First-principles data

formula	symmetry	system	method	titanium Bader net charge at a total defect charge of +4 [e]	titanium Bader net charge at a total defect charge of 0 [e]	titanium Bader net charge at a total defect charge of -1 [e]	titanium Bader net charge at a total defect charge of -2 [e]
Al7BN8	Cm	interstitial Ti, an ordered alloy	r2SCAN	2.00	1.65	1.65	1.65